Crystal & Symmetry & Functional & Result \\
\hline
Mo$_{3}$BN$_{5}$ & #1 & DFT (r2SCAN) & largest atomic magnetic moment 0.62 μ_B; magnetic polarization J 0.01 T; unsigned degree of spin polarisation at E$_{F}$ 8 % \\
Ni$_{3}$GeO$_{5}$ & #4 & r2SCAN+U & largest atomic magnetic moment 1.67 μ_B; magnetic polarization J 0.23 T; energy by which FM order is favored over the best competing order -12 meV per magnetic atom \\
NbAlInSe$_{5}$ & #5 & r2SCAN+rVV10 & largest atomic magnetic moment 0.53 μ_B; magnetic polarization J 0.00 T; energy by which FM order is favored over the best competing order -5 meV per magnetic atom \\
CoBe2 & P6/mmm & DFT (r2SCAN) & largest atomic magnetic moment 1.18 μ_B; magnetic polarization J 0.00 T; unsigned degree of spin polarisation at E$_{F}$ 0.00 %; energy by which FM order is favored over the best competing order -36 meV per magnetic atom \\